Simulation summary

compound, space group, functional, remark, ΔE_mix vs. I-4m2 CuIn2SbSe2 and I-4m2 AgIn2SbSe2 [meV atom⁻¹]
CuAgIn4Sb2Se4, C222, HSE12s, doubtful: it includes the strain energy of another functional's geometry, 0.275